Q: What does HSE give for C on O's site next to N on O's site in HfO2 [Pca21] (charge 0, spin 1/2, on the O site with 4 Hf at a mean 2.18 Å and the O site with 4 Hf at a mean 2.18 Å, about C1 symmetry, nucleus: Hf with 6 O at 2.02 to 2.25 Å and 1 N at 2.53 Å, 3.6 Å from the atom with the most spin) (remark: the electron may be partly the host's own; the isotropic part lacks core polarization)?
A: The principal ¹⁷⁷Hf hyperfine value (smallest in size) is 27.5 MHz, the principal ¹⁷⁷Hf hyperfine value (middle in size) is 27.9 MHz and the principal ¹⁷⁷Hf hyperfine value (largest in size) is 35.9 MHz.